Simulation summary

Crystal  Symmetry  Theory  Resistivity from phonons at 300 K (in the basal plane) [μΩ cm]  Resistivity from phonons at 300 K (along c) [μΩ cm]  Electron-phonon coupling constant λ  Electrons' mean free path at 300 K [nm]
Nb2 Ta3 Zn1  P4/mmm, no. 123  DFT-r2SCAN  21.30  68.33  0.746  3.324